DFT results

formula & symmetry & case & functional & remark & energy of formation [eV] \\
\hline
cubic ordered In$_{0.75}$Ga$_{0.25}$As & P$\bar{4}$3m, cubic & neutral arsenic on the indium site, relative to the pure elements, supercell of 32 atoms & PET-OMat-S (machine-learned potential) & - & 1.41 \\
orthorhombic ordered W$_{0.25}$Mo$_{0.75}$Te$_2$ & Imm2, orthorhombic & neutral tellurium-site vacancy (site 2 of 4), relative to the pure elements, supercell of 24 atoms & optB88-vdW & doubtful: it includes the strain energy of another functional's geometry & 2.91 \\
wurtzite aluminum phosphide & - & neutral fluorine interstitial, P-rich environment, 36 atoms per supercell & r²SCAN+D3(BJ) & doubtful: it includes the strain energy of another functional's geometry & -1.98 \\
Hf2ZrTiO8 & I-42m & neutral Hf vacancy, 24-atom cell, from the pure elements & DFT (PBEsol) & - & 15.44 \\
FeB-type titanium monosilicide & - & neutral silicon-site vacancy, Si-rich environment, 32 atoms per supercell & DFT (PBEsol) & - & 3.06 \\
CuAu-I-type PtMn & - & neutral platinum on the manganese site, Pt-rich environment, 32 atoms per supercell & DFT (PBE) & - & -0.44 \\
theta-tantalum nitride & P$\bar{6}$m2, hexagonal & neutral nitrogen-site vacancy, Ta-rich chemical potentials, 36 atoms per supercell, biaxial ε$_∥$ = -1% in (0001) & PET-OMat-S (machine-learned potential) & - & 1.37 \\
niobium(V) oxide (Nb$_2$O$_5$) & - & neutral oxygen-site vacancy (site 1 of 5) in a sheet, O-rich environment, 28 atoms per supercell & DFT (PBEsol) & - & 5.73 \\
orthorhombic Al$_4$PAs$_2$Sb & Pmm2, orthorhombic & neutral phosphorus on the aluminum site (next to 2 As, 1 P and 1 Sb), relative to the pure elements, supercell of 32 atoms & MACE-MPA-0+D3(BJ) (machine-learned potential) & - & 1.92 \\
rhombohedral Ti$_2$CN & R$\bar{3}$m, rhombohedral & neutral nitrogen on the carbon site, relative to the pure elements, supercell of 32 atoms & DFT (PBEsol) & doubtful: it includes the strain energy of another functional's geometry & -2.59 \\
MoAlB MAB phase & - & neutral molybdenum-site vacancy, relative to the pure elements, supercell of 30 atoms & PET-OMAD-S (machine-learned potential) & - & 2.50 \\
WMoAl10 & P312 & neutral Al vacancy (site 3 of 5), 36-atom cell, from the pure elements & DFT-LDA & - & 2.03 \\
trigonal Si$_2$CGe & P3m1, trigonal & neutral carbon self-interstitial, relative to the pure elements, supercell of 32 atoms & DFT (PBEsol) & doubtful & 1.22 \\
LiAlW2O8 & P2 & neutral Al interstitial, 24-atom cell, from the pure elements & DFT (PBEsol) & doubtful: it includes the strain energy of another functional's geometry & -1.18 \\
In2GaSb3 & P3m1 & neutral Ga vacancy, under +2% of biaxial strain in the (0001) plane ({111} on the underlying cubic axes), 24-atom cell, from the pure elements & DFT (PBEsol) & - & 2.05 \\
CuAu-ordered GaSb$_{0.5}$As$_{0.5}$ & P$\bar{4}$m2, tetragonal & neutral gallium on the antimony site, relative to the pure elements, supercell of 32 atoms & r2SCAN meta-GGA & - & 1.44 \\
monoclinic La$_2$LuYO$_6$ & Pm, monoclinic & neutral lanthanum-site vacancy (site 1 of 2), relative to the pure elements, supercell of 30 atoms & SevenNet-l3i5 (machine-learned potential) & - & 11.61 \\
monoclinic ordered W$_{0.5}$Mo$_{0.5}$Si$_2$ & C2/m, monoclinic & neutral silicon on the tungsten site, relative to the pure elements, supercell of 36 atoms & DFT (PBEsol) & - & 4.80 \\
orthorhombic TaTi$_3$Si$_4$ & Pmmm, orthorhombic & neutral titanium-site vacancy (site 1 of 3), relative to the pure elements, supercell of 32 atoms & PET-OMAD-S (machine-learned potential) & - & 2.08 \\
triclinic Bi$_3$SbSeTe$_5$ & P1, triclinic & neutral selenium on the tellurium site (site 2 of 5), relative to the pure elements, supercell of 30 atoms & r²SCAN+D3(BJ) & doubtful: it includes the strain energy of another functional's geometry & -0.30 \\
tetragonal PtCu$_2$ & I4/mmm, tetragonal & neutral platinum on the copper site, Pt-rich environment, 27 atoms per supercell & r2SCAN meta-GGA & - & -0.19 \\
Sn2SiGe3 & P3m1 & neutral Sn-on-Si antisite, 24-atom cell, from the pure elements & DFT (PBE) & doubtful: it includes the strain energy of another functional's geometry & 0.41 \\
tetragonal ordered AlP$_{0.5}$Sb$_{0.5}$ & P$\bar{4}$m2, tetragonal & neutral aluminum-site vacancy, relative to the pure elements, supercell of 32 atoms & DFT (PBEsol) & - & 2.72 \\
Cu3Au-type PtCu$_3$ & - & neutral copper-site vacancy, Cu-rich environment, 32 atoms per supercell & PET-OMat-S (machine-learned potential) & - & 1.30 \\